Calculated properties

compound & symmetry & system & theory & remark & result \\
\hline
X1 phase Y$_{2}$SiO$_{5}$ & - & n-type carriers & r2SCAN with spin–orbit coupling & - & Seebeck coefficient α for a doping density of 1e+18/cm³ at 900 K -742 uV/K; Seebeck coefficient α for a doping density of 1e+19/cm³ at 900 K -544 uV/K; Seebeck coefficient α for a doping density of 1e+20/cm³ at 900 K -348 uV/K; Seebeck coefficient α for a doping density of 1e+21/cm³ at 900 K -169 uV/K \\
CaGa$_{2}$ & P6$_{3}$/mmc & n-type carriers & HSE06 with spin–orbit coupling & - & Seebeck coefficient α for a doping density of 1e+18/cm³ at 900 K -30 uV/K; Seebeck coefficient α for a doping density of 1e+19/cm³ at 900 K -30 uV/K; Seebeck coefficient α for a doping density of 1e+20/cm³ at 900 K -34 uV/K; Seebeck coefficient α for a doping density of 1e+21/cm³ at 900 K -51 uV/K \\
Mg$_{2}$CdZn$_{2}$S$_{5}$ & I$\bar{4}$m2 & n-type carriers & r2SCAN with spin–orbit coupling & - & Seebeck coefficient α for a doping density of 1e+18/cm³ at 900 K -451 uV/K; Seebeck coefficient α for a doping density of 1e+19/cm³ at 900 K -257 uV/K; Seebeck coefficient α for a doping density of 1e+20/cm³ at 900 K -95 uV/K \\
BaIn$_{2}$ & Imma & n-type carriers & HSE06 with spin–orbit coupling & - & Seebeck coefficient α for a doping density of 1e+18/cm³ at 900 K 4 uV/K; Seebeck coefficient α for a doping density of 1e+19/cm³ at 900 K 3 uV/K; Seebeck coefficient α for a doping density of 1e+20/cm³ at 900 K 2 uV/K; Seebeck coefficient α for a doping density of 1e+21/cm³ at 900 K -17 uV/K \\
Ba3Ge2N2 & P21/m & electrons & HSE06 with spin–orbit coupling & - & Seebeck coefficient α for a doping density of 1e+18/cm³ at 900 K -15 uV/K; Seebeck coefficient α for a doping density of 1e+19/cm³ at 900 K -15 uV/K; Seebeck coefficient α for a doping density of 1e+20/cm³ at 900 K -15 uV/K; Seebeck coefficient α for a doping density of 1e+21/cm³ at 900 K -10 uV/K \\
BaSrTa2O7 & Immm & electrons & r2SCAN with spin–orbit coupling & - & Seebeck coefficient α for a doping density of 1e+18/cm³ at 900 K -616 uV/K; Seebeck coefficient α for a doping density of 1e+19/cm³ at 900 K -418 uV/K; Seebeck coefficient α for a doping density of 1e+20/cm³ at 900 K -225 uV/K; Seebeck coefficient α for a doping density of 1e+21/cm³ at 900 K -62 uV/K \\
Rb$_{2}$PbCr$_{2}$O$_{8}$ & R$\bar{3}$m & n-type carriers & HSE06 with spin–orbit coupling & - & Seebeck coefficient α for a doping density of 1e+18/cm³ at 900 K -705 uV/K; Seebeck coefficient α for a doping density of 1e+19/cm³ at 900 K -507 uV/K; Seebeck coefficient α for a doping density of 1e+20/cm³ at 900 K -309 uV/K; Seebeck coefficient α for a doping density of 1e+21/cm³ at 900 K -122 uV/K \\
KZn4P3 & R-3m & electrons & r2SCAN with spin–orbit coupling & The undoped crystal's own electrons and holes change the coefficient by 10 μV/K or more up to 10¹⁸ per cm³ at 600 K and up to 10¹⁹ at 900 K, and the second set's often at heavier doping and lower temperature too. Those values hang on the gap, and on giving electrons and holes the same relaxation time. r2SCAN usually makes a gap too narrow. HSE06 gives these bands a gap of 1.17 eV & Seebeck coefficient α for a doping density of 1e+18/cm³ at 900 K -284 uV/K; Seebeck coefficient α for a doping density of 1e+19/cm³ at 900 K -461 uV/K; Seebeck coefficient α for a doping density of 1e+20/cm³ at 900 K -295 uV/K; Seebeck coefficient α for a doping density of 1e+21/cm³ at 900 K -100 uV/K \\
AgRhF$_{4}$ & P2$_{1}$/c & n-type carriers & r2SCAN with spin–orbit coupling & The undoped crystal's own electrons and holes change the coefficient by 10 μV/K or more up to 10¹⁸ per cm³ at 600 K and up to 10¹⁹ at 900 K, and the second set's often at heavier doping and lower temperature too. Those values hang on the gap, and on giving electrons and holes the same relaxation time. r2SCAN usually makes a gap too narrow. HSE06 gives these bands a gap of 2.27 eV & Seebeck coefficient α for a doping density of 1e+18/cm³ at 900 K -15 uV/K; Seebeck coefficient α for a doping density of 1e+19/cm³ at 900 K -401 uV/K; Seebeck coefficient α for a doping density of 1e+20/cm³ at 900 K -404 uV/K; Seebeck coefficient α for a doping density of 1e+21/cm³ at 900 K -211 uV/K \\
scheelite-type NdAsO$_{4}$ & - & hole-type charge carriers & r2SCAN with spin–orbit coupling & The holes are so heavy that they may hop rather than move in bands, which the calculation assumes & Seebeck coefficient α for a doping density of 1e+18/cm³ at 900 K 898 uV/K; Seebeck coefficient α for a doping density of 1e+19/cm³ at 900 K 700 uV/K; Seebeck coefficient α for a doping density of 1e+20/cm³ at 900 K 501 uV/K; Seebeck coefficient α for a doping density of 1e+21/cm³ at 900 K 304 uV/K \\
alpha-Bi$_{2}$O$_{2}$(SeO$_{3}$) & - & hole-type charge carriers & HSE06 with spin–orbit coupling & - & Seebeck coefficient α for a doping density of 1e+18/cm³ at 900 K 719 uV/K; Seebeck coefficient α for a doping density of 1e+19/cm³ at 900 K 521 uV/K; Seebeck coefficient α for a doping density of 1e+20/cm³ at 900 K 323 uV/K; Seebeck coefficient α for a doping density of 1e+21/cm³ at 900 K 131 uV/K \\
KHoS2 & R-3m & holes & r2SCAN with spin–orbit coupling & - & Seebeck coefficient α for a doping density of 1e+18/cm³ at 900 K 706 uV/K; Seebeck coefficient α for a doping density of 1e+19/cm³ at 900 K 509 uV/K; Seebeck coefficient α for a doping density of 1e+20/cm³ at 900 K 316 uV/K; Seebeck coefficient α for a doping density of 1e+21/cm³ at 900 K 153 uV/K \\
Sr$_{2}$CaP$_{2}$ & Cmc2$_{1}$ & hole-type charge carriers & HSE06 with spin–orbit coupling & - & Seebeck coefficient α for a doping density of 1e+18/cm³ at 900 K 690 uV/K; Seebeck coefficient α for a doping density of 1e+19/cm³ at 900 K 492 uV/K; Seebeck coefficient α for a doping density of 1e+20/cm³ at 900 K 297 uV/K; Seebeck coefficient α for a doping density of 1e+21/cm³ at 900 K 122 uV/K \\
hexagonal Sb$_{2}$Te & - & n-type carriers & r2SCAN with spin–orbit coupling & The undoped crystal's own electrons and holes change the coefficient by 10 μV/K or more up to 10¹⁹ per cm³ at 300 K, up to 10²⁰ at 600 K and up to 10²⁰ at 900 K, and the second set's often at heavier doping and lower temperature too. Those values, of which some even have their sign reversed, hang on the gap, and on giving electrons and holes the same relaxation time. r2SCAN usually makes a gap too narrow & Seebeck coefficient α for a doping density of 1e+18/cm³ at 900 K -8 uV/K; Seebeck coefficient α for a doping density of 1e+19/cm³ at 900 K -16 uV/K; Seebeck coefficient α for a doping density of 1e+20/cm³ at 900 K -85 uV/K; Seebeck coefficient α for a doping density of 1e+21/cm³ at 900 K -108 uV/K \\
ZrSe$_{3}$ & P2$_{1}$/m & n-type carriers & HSE06 with spin–orbit coupling & - & Seebeck coefficient α for a doping density of 1e+18/cm³ at 900 K -572 uV/K; Seebeck coefficient α for a doping density of 1e+19/cm³ at 900 K -483 uV/K; Seebeck coefficient α for a doping density of 1e+20/cm³ at 900 K -289 uV/K; Seebeck coefficient α for a doping density of 1e+21/cm³ at 900 K -125 uV/K \\
TbH$_{2}$Br & R$\bar{3}$m & hole-type charge carriers & r2SCAN with spin–orbit coupling & - & Seebeck coefficient α for a doping density of 1e+18/cm³ at 900 K 520 uV/K; Seebeck coefficient α for a doping density of 1e+19/cm³ at 900 K 322 uV/K; Seebeck coefficient α for a doping density of 1e+20/cm³ at 900 K 129 uV/K \\